Calculated properties

- gaseous HfCl(NH2), name: amidochlorohafnium: ωB97M-V//ωB97X-D3(BJ) (remark: the spin-orbit correction may lower a closed shell slightly too much) Hf 6s share of the orbital emptied by vertical ionization 62 %, Hf 5d share of the orbital emptied by vertical ionization 31 %, share of the orbital emptied by vertical ionization that lies outside the free atoms' occupied shells 5 %, root-mean-square radius of the orbital emptied by vertical ionization 1.8 Å